DFT results

[r2SCAN ΔSCF on HSE06 geometries] SiO2-covered Si(001) (model #3), Si atom (bonded to 1 O at 1.64 Å and 3 Si at 2.33 to 2.35 Å; 2.9 Å from the defect's centre; 2.4 Å into the Si from the interface) at a regular Si-Si bond with added F (charge 0; spin moment 1 μB; 0.5 Å into the Si from the interface) in a stack (remark: atoms' shifts narrowly missed their lab check; one small model of the interface; the mean of any spin-split line; the passivant doesn't stay bonded at the defect; the named bond stays whole, and another breaks; the frozen core made Si's shifts 12% too large in test molecules): core-level Si 2p binding-energy shift (relative to the mean line inside the Si without the defect) = 0.58 eV
[PBEsol ΔSCF on r2SCAN geometries] Si, substitutional C neighboring H at an interstitial site, charge -1, atom: Si with 1 C at 1.96 Å and 3 Si at 2.34 to 2.41 Å, 2.0 Å from the defect (remark: such values missed their lab check; one k-point can split like atoms by about 0.3 eV; the frozen core may make Si's shifts 10 to 20% too large): core-level Si 2p binding-energy shift (relative to the perfect crystal) = 0.19 eV
[r2SCAN ΔSCF on HSE06 geometries] SiO2 on 4H-SiC(1-100), Si atom (bonded to 1 H at 1.47 Å and 3 C at 1.86 to 1.89 Å; 0.4 Å into the 4H-SiC from the interface) in a stack (remark: atoms' shifts narrowly missed their lab check; one small model of the interface; the frozen core made Si's shifts 12% too large in test molecules): core-level Si 2p binding-energy shift (relative to the mean line inside the 4H-SiC) = -0.29 eV